Computed values

r2SCAN predicts that ZrAg5(110) (P4/mmm) (slab thickness = 4.1 Å) has a mean distance to the nearest neighbour of 2.850 Å, a distance between the film's outermost nuclei of 2.146 Å and a shortest distance between two atoms of 2.823 Å.

PBEsol predicts that the (100) surface of Cd2Zn3S4Se (I-4m2) (3.9 Å film) has a mean distance to the nearest neighbour of 2.307 Å, a distance between the film's outermost nuclei of 2.794 Å and a shortest distance between two atoms of 2.233 Å.

r2SCAN gives Sc2TeS(11-20) (P63/mmc) (slab thickness = 7.6 Å) a mean distance to the nearest neighbour of 2.601 Å, a distance between the film's outermost nuclei of 6.513 Å and a shortest distance between two atoms of 2.475 Å.

PBEsol gives CrMn2Ni(110) (P4/mmm) (slab thickness = 4.1 Å) (remark: doubtful) a mean distance to the nearest neighbour of 2.389 Å, a distance between the film's outermost nuclei of 2.163 Å and a shortest distance between two atoms of 2.380 Å.

PBEsol predicts that a (110)-oriented film of HoPO4 (~10 Å thick, outermost O replaced by S) has a mean distance to the nearest neighbour of 1.752 Å, a height between the outermost atoms of 10.32 Å and a distance from a replaced site to the nearest atom of the rest of the film of 2.015 Å.

PBEsol predicts that VFePt2(100) (Pmmn) (slab thickness = 4.3 Å) (remark: doubtful) has a mean distance to the nearest neighbour of 2.513 Å, a distance between the film's outermost nuclei of 2.220 Å and a shortest distance between two atoms of 2.508 Å.

r2SCAN gives LiBaP(11-20) (P-6m2) (slab thickness = 8.7 Å) a mean distance to the nearest neighbour of 2.641 Å, a distance between the film's outermost nuclei of 6.811 Å and a shortest distance between two atoms of 2.344 Å.

PBEsol predicts that a (0001)-oriented film of Au2Ag3 (~12 Å thick ({111} of the parent cubic lattice), outermost Ag replaced by Cu) has a mean distance to the nearest neighbour of 2.670 Å.

r2SCAN gives the (110) surface of GeSiC (I41md) (7.1 Å film) a mean distance to the nearest neighbour of 1.902 Å, a distance between the film's outermost nuclei of 6.275 Å and a shortest distance between two atoms of 1.801 Å.

r2SCAN gives RhIn2(111) (Fm-3m) (slab thickness = 3.6 Å) a mean distance to the nearest neighbour of 2.726 Å, a distance between the film's outermost nuclei of 1.758 Å and a shortest distance between two atoms of 2.726 Å.

r2SCAN gives YPd2Au8(100) (C2/m) (slab thickness = 14.4 Å) a mean distance to the nearest neighbour of 2.790 Å, a distance between the film's outermost nuclei of 13.18 Å and a shortest distance between two atoms of 2.643 Å.

r2SCAN predicts that Ta5W(110) (P4/mmm) (slab thickness = 9.2 Å) has a mean distance to the nearest neighbour of 2.726 Å, a distance between the film's outermost nuclei of 6.762 Å and a shortest distance between two atoms of 2.684 Å.

r2SCAN predicts that the (11-20) surface of ZrTiB4 (P6/mmm) (4.6 Å film) has a mean distance to the nearest neighbour of 1.962 Å, a distance between the film's outermost nuclei of 3.307 Å and a shortest distance between two atoms of 1.701 Å.

HSE06 gives the (11-20) surface of PbVAsO6 (P312) (10.0 Å film) a mean distance to the nearest neighbour of 1.776 Å, a distance between the film's outermost nuclei of 9.555 Å and a shortest distance between two atoms of 1.610 Å.

PBEsol gives Ru2Si(100) (C2/m) (slab thickness = 14.6 Å) a mean distance to the nearest neighbour of 2.395 Å, a distance between the film's outermost nuclei of 13.71 Å and a shortest distance between two atoms of 2.345 Å.

r2SCAN predicts that Ta4Nb5(10-10) (P-3m1) (slab thickness = 4.0 Å) has a mean distance to the nearest neighbour of 2.609 Å, a distance between the film's outermost nuclei of 2.633 Å and a shortest distance between two atoms of 2.492 Å.

PBEsol gives SmTiGe(100) (I4/mmm) (slab thickness = 4.0 Å) a mean distance to the nearest neighbour of 2.690 Å, a distance between the film's outermost nuclei of 2.547 Å and a shortest distance between two atoms of 2.517 Å.

r2SCAN gives NaCaClBr2(100) (Cmcm) (slab thickness = 4.1 Å) a mean distance to the nearest neighbour of 2.756 Å, a distance between the film's outermost nuclei of 3.287 Å and a shortest distance between two atoms of 2.718 Å.

PBEsol predicts that a (10-10)-oriented film of CaMgAu2 (approximately 9 Å thick, indexed in the ordered unit cell, with Cu on the outermost Au sites) has a mean distance to the nearest neighbour of 2.712 Å, a height between the outermost atoms of 7.836 Å and a distance from a replaced site to the nearest atom of the rest of the film of 2.525 Å.

r2SCAN predicts that the (110) surface of PdNi2Zn3 (P4/mmm) (5.9 Å film) has a mean distance to the nearest neighbour of 2.462 Å, a distance between the film's outermost nuclei of 4.098 Å and a shortest distance between two atoms of 2.355 Å.

r2SCAN gives the (10-10) surface of ScAg3Zn2 (P63/mmc) (7.7 Å film) a mean distance to the nearest neighbour of 2.648 Å, a distance between the film's outermost nuclei of 7.008 Å and a shortest distance between two atoms of 2.534 Å.

r2SCAN gives Zn3SSeTe(100) (Imm2) (slab thickness = 4.0 Å) a mean distance to the nearest neighbour of 2.345 Å, a distance between the film's outermost nuclei of 3.857 Å and a shortest distance between two atoms of 2.239 Å.

HSE06 predicts that Sr2MgSb2(100) (Cmc21) (slab thickness = 7.1 Å) has a mean distance to the nearest neighbour of 2.986 Å, a distance between the film's outermost nuclei of 5.232 Å and a shortest distance between two atoms of 2.786 Å.

PBEsol predicts that a (11-20) film of AuBi2As (about 10 Å thick (on the ordered crystal's own axes), with Cu for the outermost Au) has a mean distance to the nearest neighbour of 2.786 Å, a height between the outermost atoms of 8.328 Å and a distance from a replaced site to the nearest atom of the rest of the film of 2.718 Å.

r2SCAN predicts that the (11-20) surface of hexagonal La2O2S (P-3m1) (4.0 Å film) has a mean distance to the nearest neighbour of 2.345 Å, a distance between the film's outermost nuclei of 2.110 Å and a shortest distance between two atoms of 2.201 Å.

r2SCAN predicts that BaIrRhP2(100) (I-4m2) (slab thickness = 7.8 Å) has a mean distance to the nearest neighbour of 2.474 Å, a distance between the film's outermost nuclei of 7.141 Å and a shortest distance between two atoms of 2.223 Å.

r2SCAN gives the (001) surface of Pd6Au5Ag (P2/m) (6.9 Å film) a mean distance to the nearest neighbour of 2.820 Å, a distance between the film's outermost nuclei of 4.697 Å and a shortest distance between two atoms of 2.818 Å.

PBEsol gives a (001)-oriented film of Ir2In5 (~11 Å thick, outermost In replaced by Ga) a mean distance to the nearest neighbour of 2.633 Å, a height between the outermost atoms of 10.47 Å and a distance from a replaced site to the nearest atom of the rest of the film of 2.613 Å.

HSE06 gives the (100) surface of In3AsSSe2 (Pmn21) (10.3 Å film) a mean distance to the nearest neighbour of 2.509 Å, a distance between the film's outermost nuclei of 10.47 Å and a shortest distance between two atoms of 2.378 Å.

r2SCAN gives the (010) surface of Sn2Se3 (Pnma) (6.0 Å film) a mean distance to the nearest neighbour of 2.576 Å, a distance between the film's outermost nuclei of 6.553 Å and a shortest distance between two atoms of 2.408 Å.

HSE06 predicts that RbSbF3Br(010) (P-1) (slab thickness = 20.4 Å) has a mean distance to the nearest neighbour of 2.286 Å, a distance between the film's outermost nuclei of 18.88 Å and a shortest distance between two atoms of 1.926 Å.

r2SCAN predicts that Sc5Ru4In(101) (P4/mmm) (slab thickness = 6.3 Å) has a mean distance to the nearest neighbour of 2.590 Å, a distance between the film's outermost nuclei of 5.680 Å and a shortest distance between two atoms of 2.517 Å.